Formula & Space group & System & Method & Remark & Result \\
\hline
neutral hydrolysis of the Si–O bond in the Ti silicate model cluster SiF3-OTi(OH)3 in water & - & associative pathway in pure water, 3 extra explicit H2O & PBE0-D3(BJ)/SMD//B3LYP-D4 & this method missed its lab check; the vibrations don't confirm a saddle; the metal has fewer neighbors than in many solids, so may react far more easily than its film; the metal may hold too few waters; forms with a further bridge, which can be much lower, were left out & Gibbs energy of activation at 25 °C taken as the largest increase from the reactants or any preceding minimum 50.7 kJ/mol; log₁₀(k_TST/s⁻¹) per bond (pure H₂O, 25 °C) 3.9 \\
hydroxylated h-La2O3(0001) with 10.0 OH nm⁻² & - & surface O atom (bonded to O and 5 La; 3.5 Å below the adsorbate-free surface's top heavy atom) beside reacted F2 (split into 2 × F (on La)), at a coverage of 0.83/nm² & r²SCAN ΔSCF on r²SCAN+rVV10 geometries & its lab check passed, but had no case like this; one of several forms of this termination; the surface is metastable, as it has a lower form; other products may be lower; a little less sure, as it converged slowly & O 1s BE (vs. E_vac of the adsorbate-free surface, one-point calibration to experiment) 535.16 eV \\
O_i near the interfaces of the HfO2/SiO2/Si(110) stack & - & 4.0 Å into the amorphous HfO2 from interface 3, the second interface of SiO2 with HfO2, bonded to 2 Hf + 1 O at charge 0, bonded to 3 Hf at charge -2 & DFT-HSE06 & one site in one model & M_tot (spin) for charge state 0 0.00 Bohr magnetons; shortest bond length of the O atom, to O, charge state 0 1.457 Å; IAO charge of the O atom, charge state 0 -0.46 e \\
GaAs & - & Si–Si complex (SiGa–SiAs), defect charge of 0 & DFT-r2SCAN & - & Ga Bader charge (mean of 3 atoms, 3.0 Å from defect centre) 0.51 e; As Bader charge (mean of 3 atoms, 3.0 Å from defect centre) -0.77 e; Ga Bader charge (mean of 6 atoms, 4.2 Å from defect centre) 0.66 e; As Bader charge (mean of 2 atoms, 4.2 Å from defect centre) -0.67 e; QTAIM charge of a single Ga atom 5.0 Å away from the defect centre 0.67 e; QTAIM charge of a single Ga atom 5.1 Å away from the defect centre 0.67 e \\
gaseous Al(AsH3) & - & name: (arsine)aluminium & G0W0@ωB97X-D3(BJ)//ωB97X-D3(BJ) & not checked against measurements & EB of occupied level 7 (numbered from the HOMO, degenerate levels grouped) 13.8 eV; EB of occupied level 8 (numbered from the HOMO, degenerate levels grouped) 13.9 eV; EB of occupied level 9 (numbered from the HOMO, degenerate levels grouped) 21.2 eV \\
atomic N adsorbed on bare Si(111), with adatoms and rest atoms (2×2) & - & coverage 0.65 per nm² & rev-vdW-DF2//r²SCAN+rVV10 & the same calculation in r2SCAN+rVV10 missed its lab check & adsorption energy (negative if bound) -5.30 eV; adsorption energy with respect to 1/2 N2(g) -0.14 eV \\
shorted FeCAP made of (001)-oriented Pca21 Hf0.5Zr0.5O2 and Mo(110) electrodes & - & 8 cation planes thick, ordered alloy, bcc Mo strained to fit the film, abrupt single-domain model, polarization counted from cubic fluorite, with Ti in place of all the outermost cations at its top interface, polarized away from the top interface & TASK on r²SCAN+rVV10 geometries & not checked against measurements & out-of-plane electric field in the film (negative when opposite to the polarization) 2.4 MV/cm \\
diamond (C) & - & substitutional Y atom (YC), defect charge of -1 & HSE06 (partly with r²SCAN force constants) + T-matrix & not checked against measurements; from a small supercell, whose images affect the defect strongly & ν_res, lowest resonant scattering frequency of phonons, sharp or broad, from phase shifts 3.7 THz \\
amorphous In-Zn oxide (In:Zn = 1:3) & - & O atom (bonded to 3 In and 1 Zn at 2.08 to 2.35 Å), defect-free, quenched sample 5 & LAK on r²SCAN geometries & such values missed their lab check; a learned potential made the glass & NQCC C_Q for ¹⁷O 1.94 MHz \\
O3 adsorbed on GaN(10-10), with one F on each top Ga and one H on each top N & - & coverage 1.01 per nm², intact & rev-vdW-DF2//r²SCAN+rVV10 & not checked against measurements & adsorption energy (negative if bound) -0.36 eV \\
rutile TiO2 & - & Pd-on-Ti substitution (PdTi), charge -2, spin 1, about D2h symmetry, nucleus: Ti with 6 O at 1.86 to 2.00 Å, 3.57 Å from the atom with the most spin, mean of 4 alike & r²SCAN on HSE06 geometries & - & N↑ − N↓ in the atom's Voronoi cell 0.033 electrons \\
clean Rh(111) surface & - & surface Rh atom (bonded to 9 Rh, and to P of the adsorbate; 0.1 Å above the adsorbate-free surface's top heavy atom) beside intact adsorbed PCl3, at a coverage of 1.01/nm² & r²SCAN on r²SCAN+rVV10 geometries & at best metastable, as a reacted form is lower & ground-state QTAIM charge of Rh -0.18 e; Bader charge on Rh in the core-hole state, including the charge of the hole -0.27 e \\
VN & Fm-3m, No. 225 & under [110] uniaxial tensile stress & DFT-PBEsol & in r2SCAN the structure is unstable, or nearly so, even before it's strained & true stress at 1% tensile strain 4.00 GPa; true stress at 2.5% tensile strain 9.36 GPa; true stress at 5% tensile strain 16.5 GPa; true stress at 7.5% tensile strain 20.4 GPa; true stress at 10% tensile strain 23.5 GPa; true stress at 12.5% tensile strain 28.7 GPa \\
excess carbon atom in a-Ti42C17N41 & - & one cell, highest-energy saddle of the lowest-barrier percolating path, nearby atoms: N 1.37 Å, Ti 2.12 Å, Ti 2.16 Å, Ti 2.68 Å, ZPE omitted & RPBE on rescaled r²SCAN geometries & not checked against measurements; a most stable site has a host atom moved to another place, and a lower one may have been missed; one hop may have a higher saddle; an unconverged hop may be higher; exchange with the host's own atoms wasn't searched, and may be easier; for H in metallic glasses such barriers are mostly above the measured ones; a learned potential made the glass & energy barrier to diffusion E_diff 2.42 eV \\
ZnTe & - & P-on-Te substitution (PTe), defect charge of -1 & DFT-r2SCAN & - & isotropic on-site force constant of P 11.2 eV/Å² \\
one-OH-one-H-per-dimer Ge(100)-(2×1) with all OH on the same side of the row, after 3.1 nm⁻² of the OH is displaced by F & - & lateral cell area of 1.28 nm² & r²SCAN+rVV10 & - & ⟨q_Bader⟩ before modification, surface Ge sites taking up 1 added F 0.48 e; ⟨q_Bader⟩ after modification, surface Ge coordinated by 1 added F 0.68 e; initial mean bond distance to back-bonded Ge neighbors, intact bonds, for surface Ge that takes up 1 added F 2.469 Å; avg. Ge-Ge back bond length, modified surface, intact bonds, surface Ge with 1 added F 2.467 Å \\
elementary step H2* → 2H* on Mo(110) with an I precoverage of 6.2 × 10¹⁴ atoms/cm² & - & simulation cell of 1.12 nm² in the surface plane & RPBE//rev-vdW-DF2 & - & activation energy of the reverse reaction from the separately adsorbed products 1.07 eV; transition-state energy referenced to the vapour-phase reactant 0.20 eV; change in apparent activation energy relative to the clean surface, both measured from the gas phase 0.34 eV \\
P-4m2 InAlP2 doped with 3.4×10^20 cm^-3 Se on P sites (1.56% substitution) & - & ordered alloy phase, periodic dopants in the neutral charge state, undoped r2SCAN lattice vectors, spin-orbit effects omitted & TASK on r²SCAN geometries & not checked against measurements & doping-induced shift of the lowest level of the split conduction band edge -0.121 eV; unfolded spectral weight of the lowest component of the split conduction band minimum 38 %; ΔEC on doping, 2nd-lowest sublevel of the split edge 0.011 eV; spectral weight (split conduction band edge, 2nd-lowest level) 59 % \\
clean AlN(10-10) & - & reaction GaCl3(g) → GaCl2* + Cl* (dissociative adsorption; GaCl2 goes to the N atom and Cl to the Al atom) at two top atoms that face each other across a trough (bare Al and bare N), 1.23 nm² cell & r²SCAN+rVV10 & other bonds change too & Bader net atomic charge on the reacting Al atom, transition state 2.49 e; Bader net atomic charge on the reacting N atom, transition state -2.23 e; Bader net atomic charge on the reacting Ga atom, transition state 1.63 e; Bader net atomic charge on the reacting Cl atom, transition state -0.85 e \\
protonolysis reaction AlH(CH3)(NH2)(g) + NH3(g) → AlH(NH2)2(g) + CH4(g) & - & - & PW6B95-D3(BJ)//ωB97X-D3(BJ) & the same calculation in ωB97M-V missed its lab check on activation energies & 298 K activation enthalpy for the singlet channel measured from the separated-reactant asymptote 37.8 kJ/mol \\
bare Pt(111) surface & - & ordered monolayer of the carboxylic acid C5H10O2 (R-COOH → RCOO* + ½ H2, R = butyl), 5 molecules/nm², 1 per cell & optB88-vdW on rev-vdW-DF2 geometries & not checked against measurements; noisy by about 0.05 eV & work function of the bare surface 5.99 eV \\
Ru & P6_3/mmc, No. 194 & W-O pair (W on Ru's site and interstitial O), 96-site cell, d_pair = 2.81 Å, 3 host neighbors in common, CN(O–Ru) = 4 & DFT-r2SCAN & - & relaxation volume difference ΔΩ_rel (pair minus sum of isolated defects) -0.2 Å³; maximum host-atom displacement 0.37 Å; net Bader charge of tungsten 0.87 e; closest W-Ru contact 2.63 Å; offset Δr(W) from the lattice site 0.05 Å; net Bader charge of oxygen -0.96 e \\
aqueous-phase hydrolysis of the In-P linkage by H3O⁺ in the In(OH)2(H2O)-PH2 cluster representing InP & - & no added explicit water, 1 mol L⁻¹ etchant, hydrolytic cleavage path & ωB97M-V/C-PCM//B3LYP-D4 & this method missed its lab check; includes the metal's uptake of water; the metal may hold too few waters; with so few waters the separated reactants lie too high, so the etchant seems too reactive & complexation free energy at 25 °C (reactant complex minus separated reactants) -117.7 kJ/mol; free energy of the first TS referenced to the isolated reactants, 2 H transferred, T = 25 °C 3.5 kJ/mol; free energy of the intermediate with respect to the isolated reactants at 25 °C (bond unbroken, no new group on the metal center except water) -74.2 kJ/mol; Gibbs energy ΔG of the post-reactive complex relative to the reactants at infinite separation (25 °C) -30.9 kJ/mol \\
adsorbed SiCl4 on Si-terminated CoSi2(111) carrying 5.4 pre-adsorbed Co per nm² & - & simulation cell of 1.12 nm² in the surface plane & rev-vdW-DF2 & - & shortest adsorbate-to-substrate Cl–Co bond distance 2.36 Å; longest Cl–Si bond in the adsorbed species 2.07 Å \\